Calculated properties

1. non-crystalline SiO₂ with 4.1 surface OH groups per square nanometer, reaction O-H* + AlMe2(OiPr) → O-AlMe2* + iPrOH (AlMe2(OiPr) = isopropoxodimethylaluminium) at a full inhibitor layer of bis(dimethylamino)dimethylsilane (bound by SiMe2(NMe2)2 + H* → SiC4H12N* + C2H7N; 2.1 per nm²), less one molecule per cell,, 1.45 nm² cell: ωB97M-V//r2SCAN+rVV10 (remark: not checked against measurements; one patch of a glass that a learned potential made; the reference layer relaxed to a lower form; the slab has a lower form) apparent barrier (transition state vs. separated reactants) -0.84 eV, activation energy Ea referenced to the adsorbed state 0.75 eV, reaction energy from the separated reactants to the adsorbed products -1.81 eV, energy of the separated products relative to the separated reactants -0.38 eV
2. clean NiAl(110), Si atom (bonded to 2 F, and to 2 Ni of the surface) of intact adsorbed SiF2, coverage 1.08 per nm²: RPBE ΔSCF on r2SCAN+rVV10 geometries (remark: its lab check passed, but had no case like this) Si 2p3/2 binding energy (referenced to the Fermi level, calibrated to one measured line) 100.90 eV
3. AlF(ads) on Ru(0001), 1.02 nm² cell: r2SCAN+rVV10//rev-vdW-DF2 (remark: not checked against measurements) coverage-averaged adsorption energy at 1.0/nm², per adsorbate, negative when stable -3.41 eV, coverage-averaged adsorption energy at 7.9/nm², per adsorbate, negative when stable -3.90 eV, coverage-averaged adsorption energy at 11.8/nm², per adsorbate, negative when stable -3.86 eV, coverage-averaged adsorption energy at 13.8/nm², per adsorbate, negative when stable -3.70 eV, coverage-averaged adsorption energy at 14.7/nm², per adsorbate, negative when stable -3.61 eV, coverage-averaged adsorption energy at 15.7/nm², per adsorbate, negative when stable -3.54 eV
4. t-phase Hf₀.₅Zr₀.₅O₂ (P42/nmc) with 6.25% Gd (cation-site basis) and 1.56% compensating O vacancies (O-site basis), clamped to the polar phase's (001) plane at -1% biaxial strain, in its own lowest orientation, one quasi-random Hf15Zr15Gd2O63 cell: DFT-PBEsol (remark: the same calculation in r2SCAN+rVV10 missed its lab check; the tetragonal cell is distorted, and is tetragonal only on average) energy relative to the polar orthorhombic Pca2_1 film 24.5 meV per formula unit
5. clean Co(0001), ordered monolayer of the phosphonic acid C12H27O3P (R-PO(OH)2 → RPO3H* + ½ H2, R = dodecyl), 4.76 molecules per nm², 1 per cell: rev-vdW-DF2 (remark: not checked against measurements) energy of reaction per attached molecule starting from the unfunctionalised substrate and the gas (negative if downhill) -2.53 eV, grafting energy per unit area from the vapour onto the ungrafted surface (negative = favourable) -12.0 eV/nm², substrate work function before coating 5.23 eV
6. EtSH adsorbed on bare monoclinic HfO2(001), coverage 0.95 per nm², intact: r2SCAN+rVV10 (remark: the surface is metastable, as it has a lower form; at best metastable, as a reacted form is lower in r2SCAN+rVV10) Bader charge on the adsorbate (net, positive for electron loss) 0.07 e, E_vac(after adsorption) − E_vac(before adsorption) -0.71 eV
7. missing oxygen atom in amorphous In-Ga-Zn oxide with In, Ga and Zn in the atomic ratio 1:4:1, 174-atom sample no. 8, Fermi level at the conduction band minimum, against ½O2: DFT-HSE06 (remark: a learned potential made the glass; not checked against measurements) E_f + Em (lowest formation energy, long-range migration barrier), q = +2 4.20 eV
8. the reaction Rh(C2H4)2(acac)* → Rh(CH3C(O)CHC(CH2)O)(C2H4)2* + H* on Rh(111), acac: acetylacetonate: optB88-vdW//rev-vdW-DF2 (remark: this method puts whole depositions too far uphill) energy change of the surface reaction, each species adsorbed on its own -0.22 eV